Relaxed structures from a DFT study of an O vacancy near the interface of SiO2 on Si0.75Ge0.25(001) strained to Si

They can include metastable forms and reference structures, such as a clean host or a free molecule. Learned potentials proposed many of the starting structures, and made any amorphous part.

A periodic cell (Ge40H12O137Si226, charge +2), relaxed in HSE06:
415
Lattice="10.8886 10.8886 0 -10.8886 10.8886 0 0.5327 0.1803 30.2467" pbc="T T T"
O -8.061 8.19 0.184
O 2.825 8.191 0.173
O -2.553 2.705 0.28
O -2.551 13.593 0.277
Si 1.669 7.096 0.612
Si 3.944 9.313 0.643
Si -6.478 15.014 0.637
Si 4.409 15.016 0.646
Si 1.672 17.984 0.619
Si -6.943 9.313 0.652
Si -9.603 12.156 0.723
Si 1.284 12.157 0.718
Si -3.425 7.369 0.786
Si -1.733 9.103 0.755
Si -3.631 12.451 0.776
Si 7.254 12.452 0.777
Si -3.426 18.257 0.783
Si -1.738 19.993 0.76
Si -1.436 3.773 0.856
Si -1.435 14.661 0.856
Si 2.83 5.419 1.862
Si 2.83 16.308 1.872
Si -2.562 5.514 1.99
Si -5.297 8.195 1.961
Si 0.1 8.198 1.977
Si 5.59 8.197 1.953
Si -8.066 10.912 1.988
Si 2.823 10.912 1.981
Si -2.562 16.402 1.986
Si 0.098 19.087 1.977
Si -2.586 10.844 2.104
Si 8.298 10.845 2.106
Si 5.679 13.65 2.057
Si -5.209 13.651 2.052
Si 0.066 2.605 2.189
Si 0.066 13.492 2.188
Si 1.519 4.065 3.322
Si -6.675 6.773 3.278
Si 4.213 6.775 3.267
Si -6.674 12.288 3.323
Si 4.212 12.285 3.323
Si 1.517 14.951 3.324
Si -3.891 4.137 3.402
Si -1.181 6.8 3.382
Si -9.415 9.539 3.354
Si -4.022 9.544 3.414
Si 1.477 9.54 3.351
Si 6.861 9.543 3.411
Si -3.89 15.027 3.398
Si -1.184 17.688 3.381
Si -1.264 12.164 3.521
Si 9.622 12.164 3.521
Si -8.015 8.163 4.667
Si -2.583 8.178 4.718
Si 2.877 8.162 4.663
Si -8.006 13.639 4.718
Si 2.88 13.635 4.718
Ge -5.347 16.33 4.743
Si -2.587 19.066 4.714
Si -2.576 2.744 4.781
Ge 0.152 5.403 4.757
Ge 0.132 10.813 4.841
Ge -5.374 10.908 4.782
Ge 5.511 10.904 4.782
Si -2.574 13.636 4.78
Ge 0.149 16.291 4.756
Ge 5.541 16.323 4.754
Ge 0.127 21.7 4.841
Ge -3.938 6.828 6.149
Ge 1.543 6.82 6.132
Si -6.726 9.497 6.134
Si 4.164 9.493 6.136
Ge -3.939 17.716 6.147
Ge 1.538 17.706 6.133
Si -1.219 4.05 6.168
Si -1.267 9.469 6.19
Ge -9.366 12.271 6.15
Ge -3.954 12.287 6.174
Ge 1.527 12.269 6.157
Ge 6.932 12.282 6.175
Si -1.218 14.939 6.171
Si 4.196 14.948 6.159
Si -6.688 14.961 6.151
Si -1.274 20.354 6.188
Si -2.577 5.411 7.516
Si 2.878 5.432 7.54
Si 0.123 8.142 7.531
Si -5.344 8.19 7.523
Si 5.546 8.185 7.527
Si -8.038 10.859 7.528
Si -2.587 10.875 7.541
Si 2.855 10.853 7.535
Si 8.294 10.866 7.543
Si -5.336 13.639 7.545
Si -2.575 16.304 7.518
Si 2.877 16.32 7.538
Si 0.113 19.027 7.53
Si 0.124 2.715 7.551
Si 0.132 13.609 7.554
Si 5.544 13.617 7.554
Si 1.517 4.054 8.88
Si -1.235 6.781 8.869
Si 4.206 6.821 8.903
Si -3.963 9.524 8.882
Si 1.49 9.495 8.886
Si 6.923 9.512 8.895
Si 4.194 12.23 8.887
Si 9.632 12.248 8.901
Si -6.701 12.262 8.858
Si -1.244 12.251 8.905
Si 1.527 14.943 8.888
Si -3.928 14.956 8.89
Si 6.944 14.954 8.879
Si -1.236 17.665 8.882
Si 4.204 17.713 8.897
Si 1.481 20.385 8.873
Si -2.591 8.149 10.207
Si -2.593 19.032 10.227
Ge 0.115 5.386 10.256
Si 2.853 8.176 10.283
Ge -5.355 10.906 10.254
Ge 0.118 10.853 10.28
Ge 5.532 10.856 10.302
Si -8.013 13.609 10.257
Si -2.576 13.626 10.286
Si 2.898 13.612 10.262
Si 8.272 13.606 10.27
Ge -5.308 16.315 10.275
Ge 0.134 16.288 10.266
Ge 5.577 16.32 10.269
Si 2.849 19.076 10.267
Ge 0.103 21.731 10.271
Si -1.286 9.464 11.619
Si -1.287 20.35 11.636
Si -1.275 4.054 11.652
Ge -3.919 6.827 11.677
Ge 1.503 6.778 11.672
Si 4.173 9.492 11.729
Si -6.722 9.563 11.655
Ge -9.369 12.244 11.657
Ge 1.556 12.24 11.66
Ge -3.979 12.29 11.692
Ge 6.888 12.279 11.716
Si -6.67 14.942 11.665
Si -1.207 14.933 11.69
Si 4.235 14.944 11.675
Ge -3.907 17.684 11.701
Ge 1.525 17.673 11.681
Si 0.066 2.676 12.975
Si 0.039 8.101 12.997
Si -5.338 8.238 12.976
Si -2.645 10.808 12.976
Si 8.216 10.778 12.992
Si 0.184 13.596 13.031
Si 0.061 19.004 13.007
Si -2.574 5.414 13.065
Si 2.879 5.37 13.054
Si 5.56 8.129 13.078
Si -8.036 10.888 13.103
Si 2.879 10.891 13.122
Si -5.356 13.663 13.132
Si -2.517 16.309 13.083
Si 2.936 16.305 13.057
Si 5.535 13.661 13.162
Si -1.225 12.142 14.216
Si 9.589 12.149 14.247
Si 1.425 4.031 14.315
Si 1.434 9.432 14.277
Si 1.436 20.327 14.322
Si -4.011 9.527 14.406
Si 1.587 14.928 14.394
Si 4.283 17.768 14.351
Si 4.221 6.75 14.476
Si -1.285 6.802 14.454
Si 6.876 9.487 14.451
Si -6.7 12.291 14.507
Si -3.86 14.963 14.453
Si 6.978 15.011 14.491
Si -1.218 17.684 14.487
Si 4.185 12.294 14.557
Si 0.04 10.729 15.584
Si 10.932 10.787 15.588
Si -2.445 13.518 15.649
Si 2.787 8.172 15.697
Si 8.375 13.526 15.69
Si 2.838 19.048 15.683
Si 2.881 2.912 15.782
Ge 0.145 5.412 15.769
Ge -5.11 5.74 15.83
Si -2.649 8.202 15.789
Si 8.317 8.22 15.814
Ge 0.252 16.316 15.784
Ge -5.325 10.914 15.89
Ge 5.59 10.909 15.905
Si 3.036 13.847 15.947
Ge -4.88 16.514 16.025
O 1.09 0.942 16.308
O 1.082 11.734 16.344
Si 3.964 4.801 16.535
Si -0.759 14.516 16.92
Si -0.827 3.627 16.975
Si -1.463 9.719 17.05
Si -3.534 12.018 17.049
Si 1.711 6.629 17.07
Si -6.924 9.608 17.103
Si 3.975 9.598 17.088
Si 9.455 9.786 17.094
Si 4.221 15.484 17.073
Si 1.855 17.476 17.108
Si 7.307 12.052 17.152
O 2.35 2.703 17.371
Si 0.825 12.894 17.442
O 2.331 13.499 17.445
Si 0.836 2.065 17.456
O 2.993 5.657 17.506
Ge -3.954 7.166 17.506
Ge 7.028 7.236 17.597
O -2.494 10.894 17.603
O 8.386 10.911 17.641
O 3.045 16.49 17.639
H -7.861 10.54 17.787
H 3.045 10.501 17.815
H -1.27 4.017 18.323
H -1.208 14.899 18.269
O 5.034 14.866 18.335
O 1.07 7.186 18.444
O -0.902 8.946 18.376
O -3.96 12.929 18.421
O 6.814 12.907 18.445
O 1.172 18.161 18.415
O -0.844 19.894 18.409
Si -5.524 8.581 18.617
Si 5.323 8.57 18.645
O 0.395 1.289 18.801
O 0.271 12.178 18.779
Si 6.322 14.296 19.113
O -3.342 4.476 19.167
O -1.316 6.428 19.228
Si -0.281 7.68 19.176
Si -0.141 18.659 19.188
Si -4.074 14.169 19.345
O -3.117 15.396 19.293
O -1.175 17.392 19.295
Si -2.895 6.028 19.405
O -4.916 9.902 19.417
O 5.901 9.874 19.46
Si -2.738 17.036 19.486
O 4.758 7.534 19.783
O -6.092 7.597 19.802
O -5.291 14.225 20.31
Si 0.028 1.329 20.375
Si 0.006 12.228 20.366
O 0.15 8.205 20.638
O 5.83 14 20.603
O 0.296 19.171 20.647
O 9.325 12.104 20.696
O -1.598 12.212 20.732
O -6.243 11.807 20.801
O 0.576 2.739 20.907
Si -5.263 10.514 20.876
O 0.654 13.594 20.887
O -3.18 6.348 20.976
Si 5.641 10.435 20.966
O -10.153 10.916 21.042
O 0.636 10.865 20.978
O 4.644 11.694 21.04
O -3.084 17.297 21.041
O 3.156 3.057 21.167
O 3.243 13.876 21.24
Si -6.282 13.329 21.319
Si 4.57 7.698 21.393
Si -6.303 7.784 21.403
O 7.06 10.898 21.542
O -3.895 11.087 21.498
Si 4.7 13.255 21.474
O 1.536 5.074 21.649
Si -0.019 9.508 21.578
O 1.639 15.934 21.616
Si 0.104 20.434 21.641
O 3.043 7.326 21.737
O -5.99 9.353 21.737
O -1.618 9.77 21.721
Si 1.702 3.459 21.795
O 4.959 9.217 21.793
O 9.396 9.759 21.83
Si -2.328 11.214 21.811
Si 8.607 11.172 21.827
Si 1.784 14.312 21.79
O 3.074 18.241 21.751
O 5.533 6.687 22.196
O -5.318 6.863 22.275
Si -3.865 6.181 22.442
Si -3.859 17.053 22.458
Si 2.298 6.163 22.574
Si 2.36 17.035 22.56
O -5.634 13.502 22.773
O -3.876 15.467 22.819
O -3.97 4.625 22.883
O 0.663 9.25 23
O 5.193 13.451 22.999
O 0.803 20.134 23.05
O 1.512 2.893 23.283
O 3.423 5.302 23.348
O -2.151 11.815 23.283
O 8.733 11.871 23.264
O 1.489 13.799 23.284
O 3.493 16.206 23.36
O -3.083 6.989 23.601
O 1.342 17.647 23.641
O 1.323 6.812 23.666
Si -4.695 14.405 23.75
O -3.208 17.878 23.67
Si 6.179 14.425 23.84
H 1.917 3.315 24.046
H 1.927 14.194 24.044
Si 0.651 8.178 24.203
Si 0.665 19.002 24.195
O -0.876 18.676 24.456
O -0.845 7.831 24.617
O -3.74 13.418 24.577
O 7.209 13.483 24.645
Si -2.822 12.091 24.722
Si 8.087 12.126 24.718
O -5.596 15.216 24.807
Si 3.898 5.133 24.874
O 5.306 15.246 24.922
Si 3.903 16.031 24.905
Si -2.282 7.25 24.983
Si -2.287 18.155 24.98
O 7.185 10.834 25.146
O -3.718 10.805 25.157
O 1.434 8.787 25.449
O 2.725 4.23 25.537
O 2.707 15.123 25.527
O 1.343 19.521 25.541
O 4.087 6.57 25.557
O 4.037 17.471 25.599
O -1.611 12.386 25.738
O 9.317 12.363 25.733
O -2.143 5.839 25.772
O -2.125 16.753 25.78
O -2.97 8.374 25.927
O 7.985 8.424 25.929
O 5.46 8.833 25.948
O -5.476 8.846 25.973
H -8.072 10.61 26.1
Si -4.032 9.569 26.173
Si 6.885 9.595 26.16
H 2.908 10.691 26.206
O 0.753 2.703 26.392
O 0.747 13.584 26.387
Si -6.359 7.676 26.686
Si 4.556 7.673 26.651
Si -8.755 9.454 26.688
Si 2.185 9.508 26.684
Si 2.024 3.584 26.849
Si 2.015 14.476 26.84
Si -0.74 2.251 26.872
Si -0.747 13.143 26.87
O -1.532 3.626 27.226
Si -1.915 5.204 27.245
O -1.525 14.526 27.225
O -7.656 8.416 27.31
O 3.252 8.409 27.262
Si -1.907 16.105 27.25
O -7.767 13.535 27.561
O 3.114 13.548 27.564
O -5.591 15.059 27.645
O -3.985 10.21 27.662
O 6.903 10.229 27.651
O 5.293 15.067 27.671
O 1.617 4.794 27.822
O 5.398 6.849 27.769
O -5.494 6.856 27.79
O 1.097 9.971 27.79
O 1.601 15.685 27.811
O 1.083 20.866 27.8
O -0.707 6.039 27.956
O -5.529 12.358 28
O 5.347 12.366 28.009
O -0.711 16.941 27.974
O -3.288 5.384 28.065
O -0.561 12.068 28.073
O 10.333 12.081 28.089
O -3.289 16.272 28.057
Si -6.324 13.737 28.253
Si 4.554 13.746 28.264
Si -4.868 16.351 28.334
Si 6.022 16.357 28.35
Si -4.744 11.144 28.744
Si 6.141 11.152 28.74
Si 0.581 5.539 28.808
Si 0.124 10.778 28.797
Si 11.005 10.785 28.809
Si 0.583 16.429 28.812
O -0.969 9.75 29.422
O 9.908 9.758 29.429
O 1.396 6.73 29.53
O 1.405 17.614 29.535
H -3.174 7.309 29.6
O -5.781 10.216 29.569
O 5.108 10.212 29.559
H -3.173 18.196 29.598
O -3.667 11.843 29.714
O 7.216 11.846 29.715
O -6.494 14.053 29.832
O 4.383 14.057 29.845
O 0.032 4.468 29.873
O 0.036 15.354 29.875
O -5.119 16.265 29.938
H 2.383 2.379 29.994
H 2.377 13.274 29.992
O 5.776 16.268 29.955
O -9.957 11.26 30.115
O 0.934 11.263 30.102

A periodic cell (Ge40H12O137Si226, charge +1, net moment 1 μB), relaxed in HSE06:
415
Lattice="10.8886 10.8886 0 -10.8886 10.8886 0 0.5327 0.1803 30.2467" pbc="T T T"
O -8.06 8.191 0.183
O 2.829 8.192 0.167
O -2.551 2.71 0.281
O -2.557 13.595 0.274
Si 1.674 7.097 0.61
Si -6.942 9.316 0.65
Si 3.945 9.315 0.645
Si -6.485 15.018 0.64
Si 1.672 17.988 0.631
Si -9.602 12.15 0.719
Si 1.29 12.149 0.701
Si 4.415 15.021 0.657
Si -3.419 7.374 0.787
Si -1.73 9.11 0.759
Si -3.637 12.453 0.775
Si 7.256 12.458 0.783
Si -3.422 18.255 0.787
Si -1.736 19.99 0.763
Si -1.434 3.777 0.86
Si -1.437 14.654 0.865
Si 2.832 5.425 1.867
Si 2.83 16.307 1.877
Si -2.559 5.517 1.992
Si -5.294 8.197 1.958
Si 0.105 8.2 1.974
Si 5.593 8.199 1.953
Si -8.063 10.913 1.988
Si 2.821 10.912 1.982
Si -2.559 16.4 1.992
Si 0.1 19.09 1.987
Si -2.591 10.847 2.106
Si 8.302 10.846 2.105
Si -5.214 13.651 2.051
Si 5.684 13.654 2.065
Si 0.073 2.607 2.184
Si 0.063 13.471 2.184
Si 1.524 4.066 3.322
Si -6.671 6.776 3.277
Si 4.217 6.779 3.27
Si -6.672 12.287 3.327
Si 4.214 12.285 3.324
Si 1.516 14.939 3.321
Si -3.884 4.141 3.407
Si -1.176 6.803 3.382
Si -9.409 9.542 3.359
Si -4.021 9.542 3.416
Si 1.479 9.539 3.353
Si 6.866 9.544 3.411
Si -3.89 15.024 3.399
Si -1.179 17.685 3.386
Si -1.268 12.159 3.528
Si 9.63 12.166 3.517
Si -8.008 8.164 4.671
Si -2.578 8.178 4.72
Si 2.881 8.164 4.665
Si -8.003 13.641 4.72
Si 2.885 13.634 4.721
Ge -5.344 16.332 4.745
Si -2.583 19.066 4.716
Si -2.567 2.747 4.78
Ge 0.159 5.406 4.756
Ge 0.133 10.809 4.844
Ge -5.37 10.908 4.785
Ge 5.517 10.906 4.783
Si -2.575 13.634 4.784
Ge 0.154 16.284 4.758
Ge 5.548 16.33 4.754
Ge 0.135 21.707 4.843
Ge 1.55 6.819 6.134
Si -6.717 9.496 6.139
Si 4.17 9.493 6.135
Ge -3.935 17.716 6.149
Ge 1.546 17.703 6.134
Si -1.209 4.052 6.165
Ge -3.927 6.826 6.155
Si -1.262 9.465 6.196
Ge -9.36 12.276 6.157
Ge -3.95 12.285 6.181
Ge 1.529 12.266 6.157
Ge 6.942 12.285 6.172
Si -1.216 14.937 6.174
Si -6.684 14.962 6.153
Si 4.205 14.954 6.157
Si -1.266 20.357 6.184
Si -2.559 5.408 7.521
Si 2.885 5.433 7.544
Si 0.132 8.139 7.535
Si -5.331 8.188 7.527
Si 5.55 8.186 7.527
Si -8.028 10.863 7.531
Si -2.581 10.871 7.547
Si 2.862 10.853 7.535
Si 8.305 10.87 7.541
Si -5.333 13.641 7.548
Si 5.562 13.632 7.549
Si -2.572 16.303 7.519
Si 2.885 16.319 7.543
Si 0.122 19.032 7.526
Si 0.131 2.724 7.555
Si 0.134 13.603 7.555
Si 1.525 4.058 8.888
Si -1.215 6.772 8.878
Si 4.213 6.821 8.908
Si -3.952 9.518 8.893
Si 1.502 9.49 8.888
Si 6.931 9.518 8.886
Si -1.239 12.247 8.912
Si 4.205 12.247 8.866
Si -6.694 12.265 8.866
Si 9.642 12.252 8.902
Si 1.529 14.939 8.886
Si 6.972 14.949 8.891
Si -3.927 14.958 8.894
Si -1.232 17.672 8.872
Si 4.219 17.711 8.9
Si 1.489 20.391 8.873
Si -2.569 8.14 10.213
Si -2.589 19.035 10.218
Ge 0.14 5.393 10.281
Si 2.863 8.176 10.292
Ge 0.129 10.845 10.282
Ge -5.344 10.905 10.257
Ge 5.543 10.884 10.274
Si -8.006 13.613 10.265
Si -2.581 13.619 10.287
Si 2.906 13.609 10.255
Si 8.299 13.6 10.297
Ge -5.304 16.317 10.283
Ge 0.129 16.286 10.254
Ge 5.604 16.322 10.269
Si 2.859 19.079 10.26
Ge 0.12 21.749 10.274
Si -1.258 9.444 11.63
Si 9.606 9.477 11.614
Si -1.225 4.036 11.68
Ge -3.893 6.821 11.69
Ge 1.54 6.769 11.708
Si 4.196 9.528 11.691
Si -6.721 9.568 11.654
Ge -9.352 12.249 11.678
Ge 1.568 12.233 11.659
Ge -3.978 12.284 11.705
Ge 6.895 12.269 11.728
Si -6.67 14.944 11.674
Si -1.226 14.947 11.679
Si 4.255 14.938 11.658
Ge -3.91 17.705 11.698
Ge 1.528 17.67 11.657
Si 0.136 2.697 13.043
Si 0.075 8.101 13.031
Si -5.323 8.25 12.964
Si 5.557 8.184 13.044
Si -2.626 10.79 12.966
Si 8.231 10.771 13.006
Si 0.182 13.606 12.993
Si 2.959 16.311 13.02
Si 0.063 19.011 12.964
Si -2.542 5.394 13.07
Si 2.937 5.39 13.103
Si -8.018 10.892 13.124
Si 2.897 10.88 13.12
Si -5.368 13.65 13.134
Si -2.548 16.304 13.083
Si 5.532 13.657 13.168
Si -1.205 12.144 14.183
Si 9.6 12.154 14.248
Si 1.495 9.417 14.325
Si 1.598 14.939 14.336
Si 4.287 17.781 14.326
Si 1.428 20.319 14.296
Si 1.542 4.023 14.41
Si -4.004 9.529 14.408
Si -1.233 17.718 14.432
Si -1.238 6.756 14.467
Si 4.295 6.813 14.451
Si 6.896 9.464 14.467
Si -3.931 14.987 14.457
Si 6.986 15.005 14.487
Si -6.704 12.301 14.555
Si 4.181 12.283 14.57
Si 0.047 10.719 15.554
Si 10.885 10.726 15.574
Si -2.496 13.504 15.558
Si -2.672 8.128 15.742
Si 8.366 13.516 15.697
Ge 0.282 16.377 15.671
Si 2.845 19.06 15.662
Ge 0.202 5.394 15.818
Ge -5.119 5.741 15.804
Si 2.836 8.123 15.754
Si 2.992 2.935 15.942
Si 8.286 8.13 15.858
Ge -5.282 10.939 15.914
Ge 5.599 10.896 15.909
Si 2.99 13.849 15.927
Ge -5.075 16.511 15.948
O 1.046 0.859 16.304
O 0.967 11.678 16.511
Si -0.83 14.613 16.713
Si -1.46 9.638 16.933
Si -0.832 3.604 16.971
Si 4.2 15.482 17.02
Si 4.155 4.516 17.137
Si 4.088 9.509 17.13
Si -6.913 9.623 17.079
Si 9.415 9.725 17.096
Si -3.453 12.019 17.079
Si 1.857 17.486 17.072
Si 1.794 6.555 17.162
Si 7.304 12.038 17.167
Si 0.777 1.983 17.437
O 2.281 2.596 17.439
Si 0.693 13.006 17.38
O 2.221 13.555 17.413
Ge -3.973 7.161 17.508
O -2.441 10.819 17.527
Ge 7.097 6.937 17.619
O 8.38 10.889 17.642
O 3.037 16.488 17.609
O 3.006 5.582 17.671
H -7.854 10.547 17.768
H 3.197 10.385 17.944
H -1.317 15.076 18.015
H -1.285 3.986 18.321
O -0.868 8.894 18.262
O 5.032 14.84 18.256
O 1.17 18.158 18.381
O -0.881 19.839 18.417
O 1.096 7.155 18.513
O -3.626 12.867 18.485
O 6.814 12.889 18.479
Si 5.514 8.469 18.642
Si -5.553 8.585 18.618
O 0.3 1.199 18.768
O -0.007 12.511 18.78
Si -0.292 7.672 19.139
Si 6.282 14.287 19.098
O -3.381 4.466 19.203
O -1.333 6.427 19.244
Si -0.132 18.632 19.194
Si -2.916 6.02 19.404
O 6.051 9.825 19.431
O -1.094 17.334 19.397
O -5.01 9.911 19.477
Si -2.589 16.735 19.579
O -2.581 15.064 19.708
O 4.875 7.522 19.82
O -6.115 7.573 19.791
Si -3.286 13.636 19.824
Si -0.252 12.454 20.337
Si 0.192 1.368 20.367
O 0.022 8.33 20.595
O 5.675 14.042 20.561
O 0.36 19.192 20.623
O 0.978 2.733 20.688
O -2.042 12.51 20.652
O -4.636 13.76 20.654
Si -5.465 10.497 20.915
Si 5.777 10.454 20.904
O 0.264 11.056 20.919
O -6.404 11.809 20.891
O 9.523 12.295 20.853
O 3.568 3.343 21.005
O -3.203 6.357 20.978
O -10.032 10.931 21.033
O 4.689 11.652 20.974
O 0.394 13.701 21.057
O -3.075 17.183 21.065
O 3.078 13.7 21.238
Si -6.366 7.739 21.384
Si 4.694 7.735 21.414
O 7.166 11.067 21.431
Si 4.61 13.206 21.429
Si -6.048 13.32 21.367
O 1.708 5.138 21.516
Si -0.238 9.62 21.507
Si 2.043 3.538 21.59
O -1.844 9.908 21.591
O -4.133 11.077 21.64
Si 0.169 20.464 21.597
O 3.14 7.456 21.75
O 9.462 9.834 21.736
O 1.605 15.886 21.668
O 3.02 18.166 21.712
O 5.173 9.236 21.8
O -6.163 9.314 21.752
Si -2.59 11.297 21.841
Si 8.709 11.264 21.818
Si 1.693 14.274 21.862
O 5.569 6.68 22.257
O -5.352 6.865 22.273
Si -3.902 6.171 22.431
Si 2.341 6.266 22.494
Si -3.831 17.007 22.489
Si 2.32 17.008 22.584
O -4.025 4.609 22.851
O 0.421 9.401 22.945
O -5.692 13.465 22.938
O -3.887 15.444 22.937
O 1.867 2.879 23.049
O 5.1 13.452 22.953
O 0.814 20.146 23.032
O -2.248 11.947 23.248
O 8.774 11.814 23.322
O 3.387 5.422 23.383
O 1.239 6.941 23.445
O 1.447 13.769 23.365
O 3.466 16.197 23.38
O -3.115 6.962 23.606
O 1.313 17.652 23.655
O -3.148 17.872 23.661
Si 6.12 14.396 23.792
H 2.152 3.315 23.856
Si -4.745 14.411 23.856
Si 0.579 8.26 24.093
H 1.93 14.152 24.104
Si 0.671 19.036 24.191
O -0.867 18.752 24.506
O -0.869 7.837 24.601
O 7.157 13.442 24.571
Si 8.055 12.107 24.726
O -3.79 13.445 24.725
Si -2.852 12.134 24.758
Si 3.844 5.184 24.897
O 5.283 15.211 24.91
O -5.65 15.27 24.869
Si 3.894 16.02 24.919
Si -2.3 7.239 24.978
Si -2.272 18.173 24.986
O -3.688 10.794 25.138
O 7.147 10.824 25.157
O 1.436 8.85 25.306
O 2.666 4.25 25.509
O 2.696 15.121 25.549
O 1.391 19.56 25.514
O 4.014 6.601 25.615
O 4.049 17.46 25.609
O -1.588 12.398 25.713
O -2.137 5.838 25.777
O 9.244 12.383 25.781
O -2.083 16.77 25.78
O -2.984 8.365 25.927
O 7.946 8.41 25.939
O 5.422 8.85 25.988
O -5.481 8.851 25.967
H -8.04 10.639 26.145
Si -4.036 9.57 26.168
Si 6.86 9.59 26.177
H 2.856 10.738 26.163
O 0.724 2.689 26.38
O 0.735 13.598 26.421
Si 2.125 9.545 26.601
Si -6.359 7.679 26.688
Si 4.498 7.708 26.689
Si -8.74 9.473 26.693
Si 1.992 3.585 26.822
Si -0.764 2.254 26.891
Si -0.766 13.162 26.88
Si 2.007 14.486 26.868
O 3.174 8.462 27.238
O -1.56 14.537 27.225
O -1.529 3.641 27.255
Si -1.916 5.217 27.258
O -7.655 8.417 27.314
Si -1.923 16.123 27.255
O -7.78 13.553 27.533
O -3.998 10.237 27.644
O 3.107 13.558 27.588
O 0.994 9.983 27.675
O 6.904 10.231 27.665
O -5.614 15.083 27.652
O 5.283 15.08 27.673
O 1.586 4.79 27.804
O -5.492 6.87 27.797
O 5.329 6.88 27.816
O 1.594 15.706 27.823
O 1.077 20.866 27.793
O -0.716 6.061 27.97
O -5.547 12.377 28.005
O 5.348 12.373 28.003
O -3.325 16.318 28.019
O -0.732 16.94 28.008
O -3.295 5.396 28.066
O -0.612 12.086 28.082
O 10.328 12.08 28.102
Si -6.348 13.758 28.249
Si 4.556 13.753 28.271
Si -4.899 16.379 28.34
Si 6.017 16.366 28.357
Si -4.758 11.16 28.739
Si 6.138 11.161 28.745
Si 0.576 5.545 28.808
Si 0.104 10.787 28.763
Si 11.002 10.779 28.813
Si 0.572 16.435 28.833
O 9.908 9.749 29.428
O -0.967 9.765 29.428
O 1.409 6.727 29.522
H -3.165 7.316 29.6
O -5.787 10.218 29.559
O 5.101 10.223 29.56
O 1.391 17.623 29.551
H -3.166 18.194 29.601
O -3.676 11.849 29.708
O 7.211 11.859 29.718
O -6.523 14.073 29.827
O 0.03 4.475 29.874
O 4.401 14.058 29.852
O 0.042 15.343 29.884
O -5.113 16.266 29.946
H 2.374 2.36 29.972
O 0.998 11.264 30.014
H 2.394 13.306 30.023
O 5.775 16.276 29.96
O -9.958 11.245 30.12
